With EAM (force field), we obtain for Ti2Ag (Cmcm) (remark: doubtful: it relaxed to a cell whose proportions differ from the given one's by over 8%) an energy per atom referenced to the I4/mmm atomic arrangement of 12.71 meV/atom.
With HSE06, we obtain for Ta2NbW5 (Amm2) (remark: doubtful: it includes the strain energy of another functional's geometry) an energy per atom referenced to the I4/mmm atomic arrangement of 4.496 meV/atom.